Calculated properties

Calculations on SnV3 (Cmcm) with r²SCAN yield an electron velocity at the Fermi level of 2.57 10⁵ m/s.
Calculations on La3Pt2 (R-3) with r²SCAN yield an electron velocity at the Fermi level of 2.32 10⁵ m/s.
With r²SCAN, we obtain for Zr5Sb3 (P63/mcm) an electron velocity at the Fermi level of 2.78 10⁵ m/s.
With r²SCAN, we obtain for Ga8Pa3Tc3 (Immm) an electron velocity at the Fermi level of 2.77 10⁵ m/s.
Calculations on LaPt (Cmcm) with r²SCAN yield an electron velocity at the Fermi level of 6.05 10⁵ m/s.
Calculations on NbVAs (Pnma) with r²SCAN yield an electron velocity at the Fermi level of 3.68 10⁵ m/s.
Calculations on La3Pt (Pnma) with r²SCAN yield an electron velocity at the Fermi level of 2.47 10⁵ m/s.
Calculations on Au4Ti (I4/m) with r²SCAN yield an electron velocity at the Fermi level of 3.34 10⁵ m/s.
With r²SCAN, we obtain for LaNiSn (Pnma) an electron velocity at the Fermi level of 2.99 10⁵ m/s.
With r²SCAN, we obtain for Ni2Sc2Sn (P4/mbm) an electron velocity at the Fermi level of 4.18 10⁵ m/s.
With r²SCAN, we obtain for PaPt2Th (P21/c) an electron velocity at the Fermi level of 2.34 10⁵ m/s.
With r²SCAN, we obtain for Sc2RuIn (Fm-3m) an electron velocity at the Fermi level of 5.27 10⁵ m/s.
Calculations on TcV (Pm-3m) with r²SCAN yield an electron velocity at the Fermi level of 6.90 10⁵ m/s.
Calculations on La5Ru2 (C2/c) with r²SCAN yield an electron velocity at the Fermi level of 2.11 10⁵ m/s.
With r²SCAN, we obtain for D1a MoNi4 an electron velocity at the Fermi level of 2.00 10⁵ m/s.
Calculations on Co2NpU (P213) with r²SCAN yield an electron velocity at the Fermi level of 1.34 10⁵ m/s.